DFT results

[PET-OMat-S+D3(BJ) (machine-learned potential)] Cu₂SnCl₆, neutral Sn vacancy defect in a sheet, 36-atom cell, from the pure elements: defect formation energy = 2.9 eV
[DFT-r2SCAN] rhombohedral Cd₄Hg₃S₆Se (R3m), neutral Hg vacancy defect (next to 1 S and 3 Se), 42-atom cell, from the pure elements: defect formation energy = 2.3 eV
[DFT-PBEsol] cubic La₄Sn₃ (I-43d), neutral interstitial C, 28-atom cell, Sn-rich: defect formation energy = 1.5 eV
[DFT (LDA)] tetragonal BaRhAl₆ (P4/mmm), neutral interstitial Rh, 32-atom cell, from the pure elements (remark: doubtful: it includes the strain energy of another functional's geometry): defect formation energy = -1.8 eV
[r2SCAN+D3(BJ)-ATM+SOC] Sr6IrRh (Amm2), neutral Sr vacancy (site 2 of 4), 24-atom cell, from the pure elements (remark: doubtful: it includes the strain energy of another functional's geometry): defect formation energy = 2.2 eV
[PET-OMAD-S (machine-learned potential)] orthorhombic Sr₂Au₃Bi (Fmmm), neutral Au vacancy defect (site 2 of 2), 36-atom cell, from the pure elements: defect formation energy = 0.9 eV
[DFT-HSE06] cubic Mg₂Sc₆N (Fm-3m), neutral interstitial Sc, 36-atom cell, from the pure elements (remark: doubtful: it includes the strain energy of another functional's geometry): defect formation energy = 3.5 eV
[DFT-HSE06] rhombohedral Zn₂Cr₃AlSe₈ (R-3m), neutral Zn antisite on the Cr site, 28-atom cell, from the pure elements (remark: doubtful: it includes the strain energy of another functional's geometry): defect formation energy = 2.1 eV
[DFT-PBEsol] KBPO4F (Cc), neutral F vacancy, 48-atom cell, from the pure elements (remark: doubtful: the cell isn't fully relaxed): defect formation energy = 6.4 eV
[r2SCAN+D3(BJ)] monoclinic Zr₂Sn₃S₃Se₇ (Cm), neutral S vacancy defect (next to 1 Sn and 2 Zr), 30-atom cell, from the pure elements: defect formation energy = 2.5 eV
[PET-MAD-S 1.6 (machine-learned potential)] TiCuAl (P-6m2), neutral Cu-on-Al antisite, 36-atom cell, from the pure elements: defect formation energy = 0.8 eV
[DFT (LDA)] V2Ni13 (P-1), neutral V vacancy, 30-atom cell, Ni-rich (remark: doubtful: it includes the strain energy of another functional's geometry): defect formation energy = 2.7 eV
[optB88-vdW] Mg2PdBi (P4/mmm), neutral Pd-on-Mg antisite, 32-atom cell, from the pure elements (remark: doubtful: it includes the strain energy of another functional's geometry): defect formation energy = 0.2 eV
[MACE-MPA-0 (machine-learned potential)] hexagonal Hf₆GaBi₂ (P-62m), neutral Hf vacancy defect (12-fold site), 27-atom cell, from the pure elements: defect formation energy = 1.5 eV
[r2SCAN+D3(BJ)-ATM] monoclinic CdZn₇S₇Se (Pm), neutral interstitial H, 32-atom cell, from the pure elements: defect formation energy = 2.5 eV
[PET-MAD-S 1.6 (machine-learned potential)] LaGa3 (P63/mmc), neutral La-on-Ga antisite, 24-atom cell, Ga-rich: defect formation energy = 3.3 eV